Calculated properties

Compound & Case & Theory & Remark & Result \\
\hline
proton dissociation step [Ru(NH$_{3}$)$_{3}$(H$_{2}$O)$_{3}$]^2+ <=> [Ru(NH$_{3}$)$_{3}$(OH)(H$_{2}$O)$_{2}$]^+ + H^+ in water & - & r²SCAN-D4/SMD//B3LYP-D4 with 12 explicit outer waters & the same calculation in ωB97M-V/SMD missed its lab check; the method's mean absolute error on like measurements is 2.6 log units & pKa (25 °C) 7.0 \\
[Cr(NH$_{3}$)(H$_{2}$O)$_{5}$]³⁺(aq) ⇌ [Cr(NH$_{3}$)(OH)(H$_{2}$O)$_{4}$]²⁺(aq) + H⁺(aq) & - & PBE0-D3(BJ)/SMD//B3LYP-D4 with no outer waters and a literature proton hydration energy & the same calculation in ωB97M-V/SMD missed its lab check; the method's mean absolute error on like measurements is 4.1 log units & pKa (25 °C) -1.9 \\
the aqueous equilibrium [In(C2O4)(H2O)4]⁺ ⇌ [In(C2O4)(OH)(H2O)3] + H⁺ & ligand, in any protonation state: oxalate & r²SCAN-D4/SMD//B3LYP-D4 with 12 explicit outer waters & the same calculation in ωB97M-V/SMD missed its lab check; the method's mean absolute error on like measurements is 2.6 log units; a structure keeps a stray imaginary mode & pKa (25 °C) 4.0 \\
reaction [VO(O$_{2}$)(H$_{2}$O)$_{4}$]⁺(aq) ⇌ [VO(O$_{2}$)(OH)(H$_{2}$O)$_{3}$](aq) + H⁺(aq) & ligand, in any protonation state: peroxide & r²SCAN-D4/SMD//B3LYP-D4 with no outer waters and a literature proton hydration energy & the same calculation in ωB97M-V/SMD missed its lab check; the method's mean absolute error on like measurements is 4.0 log units & pKa (25 °C) 0.8 \\
acid dissociation [ZrCl(OH)(H$_{2}$O)$_{6}$]²⁺ ⇌ [ZrCl(OH)$_{2}$(H$_{2}$O)$_{3}$]⁺ + 2 H$_{2}$O + H⁺ in water & - & ωB97M-V/SMD//B3LYP-D4 with no outer waters and a literature proton hydration energy & this method missed its lab check; the method's mean absolute error on like measurements is 4.1 log units & pKa (25 °C) -6.4; Δ$_{r}$G° at 25 °C -36.4 kJ mol⁻¹ \\
the aqueous equilibrium [Ga(C3H2O4)(H2O)4]⁺ ⇌ [Ga(C3H2O4)(OH)(H2O)3] + H⁺ & ligand, in any protonation state: malonate & LC-ωPBE-D3(BJ)/SMD//B3LYP-D4 with no outer waters and a literature proton hydration energy & the same calculation in ωB97M-V/SMD missed its lab check; the method's mean absolute error on like measurements is 4.1 log units & pKa (25 °C) 2.0 \\
reversible dissociation of H$_{2}$O$_{2}$(aq) to HO$_{2}$⁻(aq) and H⁺(aq) & ligand, in any protonation state: peroxide & ωB97M-V/SMD//B3LYP-D4 with 12 explicit outer waters & the method's mean absolute error on like measurements is 1.1 log units & pKa (25 °C) 9.7; Δ$_{r}$G° at 25 °C 55.3 kJ mol⁻¹ \\
loss of H⁺ and H$_{2}$O from [Zn(NH$_{3}$)(H$_{2}$O)$_{5}$]²⁺ to give [Zn(NH$_{3}$)(OH)(H$_{2}$O)$_{3}$]⁺ in aqueous solution & - & r²SCAN-D4/SMD//B3LYP-D4 with no outer waters and a literature proton hydration energy & the same calculation in ωB97M-V/SMD missed its lab check; the method's mean absolute error on like measurements is 4.0 log units & pKa (25 °C) 8.4 \\